Computed values

Compound; Symmetry; System; Functional; Average DOS within approximately ±0.4 eV of the Fermi level [states/eV per atom]
HfAl; P4/mmm; Nb substituting for Hf, 6.25% Nb; DFT-PBE; 0.701